{"formula": "LiPd5", "sg": "Cmmm, No. 65", "xc": "GGA-PBEsol", "DOS within ~0.2 eV of E_F [states/eV per atom]": 1.150, "G_VRH [GPa]": 58.87, "isotropic Young's modulus in the Voigt–Reuss–Hill (VRH) scheme [GPa]": 157.6, "Poisson's ratio (Voigt–Reuss–Hill average)": 0.338, "longitudinal sound velocity v_l (polycrystalline) [km/s]": 4.774, "speed of sound (shear waves, polycrystal) [km/s]": 2.360}
{"formula": "Nb3Cu2", "sg": "I4/mmm", "xc": "GGA-PBEsol", "DOS within ~0.2 eV of E_F [states/eV per atom]": 0.627, "G_VRH [GPa]": 62.58, "isotropic Young's modulus in the Voigt–Reuss–Hill (VRH) scheme [GPa]": 168.0, "elastic stiffness c11 [GPa]": 245.2, "elastic stiffness c12 [GPa]": 154.8, "elastic stiffness c13 [GPa]": 125.2}
{"formula": "AlZrAu2", "sg": "P4/mmm, No. 123", "case": "lattice parameters set to Au2AgAl values", "xc": "optB88-vdW", "remark": "doubtful", "DOS within ~0.2 eV of E_F [states/eV per atom]": 0.638, "mean Fermi speed [10⁵ m/s]": 5.445}
{"formula": "InTi5", "sg": "P-62m, No. 189", "case": "under biaxial strain of -1% in the (0001) plane", "xc": "GGA-PBEsol", "DOS within ~0.2 eV of E_F [states/eV per atom]": 0.925, "elastic strain energy [meV per atom]": 2.499, "direction-averaged in-plane stress σ_ip (positive for tension) [GPa]": -2.355}
{"formula": "HfTiSe2Te2", "sg": "P3m1", "xc": "rVV10", "DOS within ~0.2 eV of E_F [states/eV per atom]": 0.354}
{"formula": "BaSi2", "sg": "P6/mmm, No. 191", "case": "under biaxial strain of -2% in the (11-20) plane", "xc": "GGA-PBEsol", "DOS within ~0.2 eV of E_F [states/eV per atom]": 0.552, "mean Fermi speed [10⁵ m/s]": 5.385, "elastic strain energy [meV per atom]": 4.660, "direction-averaged in-plane stress σ_ip (positive for tension) [GPa]": -2.026}
{"formula": "Ni2LuSi2", "sg": "I4/mmm, No. 139", "case": "+2% uniaxial deformation along [100], cell otherwise fixed", "xc": "SOGGA", "DOS within ~0.2 eV of E_F [states/eV per atom]": 0.599, "elastic strain energy [meV per atom]": 4.134, "uniaxial stress (tension positive) [GPa]": 4.840}
{"formula": "Lu3Zr2N4", "sg": "P-3m1", "xc": "LDA", "DOS within ~0.2 eV of E_F [states/eV per atom]": 0.392}
{"formula": "Zn2RuLa3", "sg": "P4/mmm, No. 123", "case": "-2.4% biaxial strain in (001), no Poisson relaxation", "xc": "HISS", "DOS within ~0.2 eV of E_F [states/eV per atom]": 0.778, "elastic strain energy [meV per atom]": 12.13, "direction-averaged in-plane stress σ_ip (positive for tension) [GPa]": -3.385}
{"formula": "GaMg3", "sg": "Pm-3m, No. 221", "xc": "HSEsol", "DOS within ~0.2 eV of E_F [states/eV per atom]": 0.347, "mean Fermi speed [10⁵ m/s]": 10.53}
{"formula": "PdLaP", "sg": "P-6m2, No. 187", "xc": "r²SCAN", "DOS within ~0.2 eV of E_F [states/eV per atom]": 0.274, "mean Fermi speed [10⁵ m/s]": 3.261, "Drude plasma energy ħω_p averaged over directions [eV]": 2.114, "bare in-plane plasma frequency ω_p,ab [eV]": 2.276, "bare c-axis plasma frequency ω_p,c [eV]": 1.744, "product of resistivity and electron mean free path, averaged over directions [10⁻¹⁶ Ω m²]": 44.53}
{"formula": "ZnNi4La", "sg": "Cmmm, No. 65", "case": "lattice parameters set to LaPd4Zn values", "xc": "SCAN+rVV10", "DOS within ~0.2 eV of E_F [states/eV per atom]": 0.777}
{"formula": "CuGeAsTe", "sg": "R3m, No. 160", "xc": "GGA-PBEsol", "DOS within ~0.2 eV of E_F [states/eV per atom]": 0.288, "mean Fermi speed [10⁵ m/s]": 4.589, "G_VRH [GPa]": 18.92, "isotropic Young's modulus in the Voigt–Reuss–Hill (VRH) scheme [GPa]": 51.68, "elastic stiffness c11 [GPa]": 86.15, "elastic stiffness c12 [GPa]": 60.95}
{"formula": "Y2PtSi", "sg": "Amm2", "xc": "HISS", "DOS within ~0.2 eV of E_F [states/eV per atom]": 0.405, "mean Fermi speed [10⁵ m/s]": 4.320}
{"formula": "Au3BaGe", "sg": "I4mm, No. 107", "xc": "r2SCAN+SOC", "DOS within ~0.2 eV of E_F [states/eV per atom]": 0.385}
{"formula": "NiPdCaP2", "sg": "I-4m2, No. 119", "case": "ε_[001] = +2.4%, uniaxial", "xc": "r²SCAN", "DOS within ~0.2 eV of E_F [states/eV per atom]": 0.446, "elastic strain energy [meV per atom]": 4.719, "uniaxial stress (tension positive) [GPa]": 3.889}
{"formula": "PbPt5", "sg": "Cmmm, No. 65", "case": "lattice parameters set to Pt5Ga values", "xc": "GAM", "DOS within ~0.2 eV of E_F [states/eV per atom]": 0.890}
{"formula": "cubic NbBaO3", "case": "pressurized to 10 GPa", "xc": "GGA-PBEsol", "DOS within ~0.2 eV of E_F [states/eV per atom]": 0.227, "G_VRH [GPa]": 109.1, "isotropic Young's modulus in the Voigt–Reuss–Hill (VRH) scheme [GPa]": 282.9, "elastic stiffness c11 [GPa]": 436.0, "elastic stiffness c12 [GPa]": 129.6, "elastic stiffness c44 [GPa]": 86.67}
{"formula": "ZnAuTa2", "sg": "Cmm2, No. 35", "xc": "rSCAN", "DOS within ~0.2 eV of E_F [states/eV per atom]": 0.577, "mean Fermi speed [10⁵ m/s]": 4.929}
{"formula": "delafossite CoPdO2", "case": "under biaxial strain of +1.6% in the (10-10) plane", "xc": "HSE06", "DOS within ~0.2 eV of E_F [states/eV per atom]": 0.081, "elastic strain energy [meV per atom]": 8.650, "direction-averaged in-plane stress σ_ip (positive for tension) [GPa]": 8.329}
{"formula": "BaIr", "sg": "R-3m", "case": "at 6 GPa", "xc": "r2SCAN+D3(BJ)", "DOS within ~0.2 eV of E_F [states/eV per atom]": 0.678, "mean Fermi speed [10⁵ m/s]": 2.795, "max. atomic spin moment m_s [Bohr magnetons]": 0.000}
{"formula": "SnCoMn2", "sg": "F-43m, No. 216", "case": "ε_[111] = +2.4%, uniaxial", "xc": "optB88-vdW", "DOS within ~0.2 eV of E_F [states/eV per atom]": 1.332, "mean Fermi speed [10⁵ m/s]": 2.075, "DOS spin polarization near E_F [%]": -56.67, "max. atomic spin moment m_s [Bohr magnetons]": 3.171}
{"formula": "Ti2ZrSe6", "sg": "R-3, No. 148", "xc": "r2SCAN+rVV10", "DOS within ~0.2 eV of E_F [states/eV per atom]": 0.126}
{"formula": "IrNbW2", "sg": "P4_2/mmc, No. 131", "case": "lattice parameters set to Ta2NbIr values", "xc": "r2SCAN+SOC", "DOS within ~0.2 eV of E_F [states/eV per atom]": 1.116}
{"formula": "BaCaZn2Al2", "sg": "P-3m1", "xc": "LAK", "DOS within ~0.2 eV of E_F [states/eV per atom]": 0.400}
{"formula": "inverse Heusler CoFe2Si", "case": "+1.5% biaxial strain in (001), no Poisson relaxation", "xc": "HSE06", "remark": "doubtful: the run may have ended in a false, metastable or unconverged electronic or spin state", "DOS within ~0.2 eV of E_F [states/eV per atom]": 0.501, "DOS spin polarization near E_F [%]": -51.42, "max. atomic spin moment m_s [Bohr magnetons]": 3.070, "elastic strain energy [meV per atom]": -6.416, "direction-averaged in-plane stress σ_ip (positive for tension) [GPa]": 1.550}
{"formula": "Ag2ZnPbTe4", "sg": "I-4", "xc": "LDA", "DOS within ~0.2 eV of E_F [states/eV per atom]": 0.209}
{"formula": "ZrTiGe", "sg": "I4/mmm, No. 139", "case": "lattice parameters set to TiVGe values", "xc": "r²SCAN", "DOS within ~0.2 eV of E_F [states/eV per atom]": 0.439, "Drude plasma energy ħω_p averaged over directions [eV]": 4.865, "bare in-plane plasma frequency ω_p,ab [eV]": 5.347, "bare c-axis plasma frequency ω_p,c [eV]": 3.719, "product of resistivity and electron mean free path, averaged over directions [10⁻¹⁶ Ω m²]": 12.38, "bulk resistivity × MFP, basal plane [10⁻¹⁶ Ω m²]": 10.66}
{"formula": "In5N2P2As", "sg": "R3m, No. 160", "case": "under biaxial strain of +1.6% in the (0001) plane", "xc": "HSE06", "DOS within ~0.2 eV of E_F [states/eV per atom]": 0.055, "elastic strain energy [meV per atom]": 5.004, "direction-averaged in-plane stress σ_ip (positive for tension) [GPa]": 2.259}
{"formula": "RuNb3", "sg": "Immm, No. 71", "xc": "SCAN+rVV10", "DOS within ~0.2 eV of E_F [states/eV per atom]": 0.559, "mean Fermi speed [10⁵ m/s]": 5.573, "E − E(P4/mmm) [meV per atom]": 22.92}
{"formula": "Ti3TaSn2", "sg": "P-3m1", "xc": "r2SCAN+SOC", "DOS within ~0.2 eV of E_F [states/eV per atom]": 0.702}
{"formula": "TiFeNiAl", "sg": "F-43m", "case": "+3% biaxial strain in the (001) plane", "xc": "GGA-PBEsol", "DOS within ~0.2 eV of E_F [states/eV per atom]": 0.742, "mean Fermi speed [10⁵ m/s]": 2.877, "max. atomic spin moment m_s [Bohr magnetons]": 0.000, "elastic strain energy [meV per atom]": 13.93, "direction-averaged in-plane stress σ_ip (positive for tension) [GPa]": 6.952}